| formula | symmetry | system | functional | remark | result |
|---|---|---|---|---|---|
| amorphous 3:1:2 indium-gallium-zinc oxide | - | O atom (bonded to 1 In and 2 Zn at 1.93 to 2.05 Å), no defects, quench #6 | r²SCAN with semicore states | such values missed their lab check; a learned potential made the glass | oxygen-17 quadrupolar coupling C_Q 2.94 MHz |
| wurtzite GaN | P6_3mc, #186 | interstitial F adjacent to an Al dopant on a Ga site (F_i–Al_Ga), charge +1, Cs symmetry, local vibrational mode: the 2nd highest of 7 | r²SCAN | may lie within the host's longitudinal optical band | fractional contribution to the mode's kinetic energy from the larger contributor of 2 nitrogen atoms 1.85 Å from the defect's aluminum 0.22; normalized kinetic energy distribution (KED) weight in the mode for a neighboring N atom 1.87 Å away from the defect's Al 0.19; fractional contribution of the defect's aluminum atom to the kinetic energy of the mode 0.17; fraction of the mode's kinetic energy on an N atom 1.85 Å from the defect's Al (smaller fraction of 2 such atoms) 0.12; fractional contribution of the defect's fluorine atom to the kinetic energy of the mode 0.07; normalized kinetic energy distribution (KED) weight in the mode for a neighboring N atom 1.53 Å away from the defect's F 0.02 |
| Y-doped wurtzite Al0.67Sc0.33N with Y on 16.7% of cation sites | - | fully relaxed Al24Sc16Y8N48 supercell, one special quasi-random structure | HSE06 on r²SCAN+rVV10 geometries | this method missed its lab check | calculated VBM–CBM gap (counting any defect levels) 3.97 eV |
| diffusion of the As interstitial or interstitialcy along the Σ7 (321)[-111] symmetric tilt grain boundary in diamond-cubic Si | - | charge 0 | DD-PBE0 | not checked against measurements | segregation energy ΔE_seg measured from the same defect in the bulk Si lattice (negative = attractive) -3.20 eV |